Computed values

With DFT (PBEsol), we obtain for tantalum hemicarbide (Ta₂C) in R3̄m a density of states within about 0.2 eV of the Fermi level of 0.614 states/eV per atom and a mean Fermi velocity of 3.835 10⁵ m/s.
With DFT (PBEsol), we obtain for YZrSb (yttrium zirconium antimonide) in P4/nmm a density of states within about 0.2 eV of the Fermi level of 0.921 states/eV per atom, a shear modulus (Hill average) of 39.10 GPa, a Young's modulus (Hill average) of 102.5 GPa, an elastic constant C11 of 112.1 GPa, an elastic constant C12 of 86.28 GPa and an elastic constant C13 of 62.16 GPa.
With GFN1-xTB (tight binding), we obtain for Ge3Si2C in I-4m2 a density of states within about 0.2 eV of the Fermi level of 0.050 states/eV per atom, a shear modulus (Hill average) of 40.22 GPa, a Young's modulus (Hill average) of 105.8 GPa, an elastic constant C11 of 156.7 GPa, an elastic constant C12 of 58.44 GPa and an elastic constant C13 of 71.66 GPa.
With DFT-LDA, we obtain for LaTi₂AlC (lanthanum titanium aluminum carbide) in P4/mmm a density of states within about 0.2 eV of the Fermi level of 0.975 states/eV per atom.